Computed values

C₃H₅NTe₂ [#2] by HSE06+D3(BJ) -> calculated band-gap energy 2.7 eV
TaVS₄ [#12] by PBEsol+DMFT -> calculated band-gap energy 0.0 eV
Cu₂AlBS₄ [#42] by HSE06 -> calculated band-gap energy 2.7 eV
Zr3NbMg2C2 [P-3m1], P3m1 order with 0% unlike pairs by r2SCAN -> calculated band-gap energy 0.0 eV
phi-AgIn₂, [001] axis strained by +1.5%, remaining dimensions unchanged by HSE06 -> calculated band-gap energy 0.0 eV; vs measured: unstrained AgIn2 (C16, I4/mcm): band gap 0 eV (a metal, no gap)
FeSbO₄ [#109], in the ferromagnetic phase by HSE06 -> calculated band-gap energy 2.0 eV
TaSn [#139], at the lattice parameters of VSn by OFR2 -> calculated band-gap energy 0.0 eV
RhAlCu₂ [#25] by WC -> calculated band-gap energy 0.0 eV
rock-salt TaC [#225] by HSE12 -> calculated band-gap energy 0.0 eV
Ta₂MoO₈ [#35], 5 GPa by HSE06@PBE -> calculated band-gap energy 3.0 eV
C₄H₇BrINSe₂ [#9], at the lattice parameters of C₄H₇BrINS₂ by ωB97X -> calculated band-gap energy 8.0 eV
Y₄RuNi₃ [#139], ordered I4/mmm structure with 42% unlike-atom pairs by r2SCAN -> calculated band-gap energy 0.0 eV
Hf₂TiPtSe₈ [#10], 2 GPa by N12 -> calculated band-gap energy 0.0 eV
YGaB2O6 [R-3] by r2SCAN -> calculated band-gap energy 5.8 eV
Sr₂Zn₂As₃ [#12], biaxially strained by -3.6% in the (001) plane, cell otherwise fixed by LDA -> calculated band-gap energy 0.0 eV
Cu₂ZnGeS₂Te₂ [#5], (001) biaxial strain, ε = -1.2% by LDA (remark: doubtful: the gap is so narrow that the bands may be crossed or inverted) -> calculated band-gap energy 0.1 eV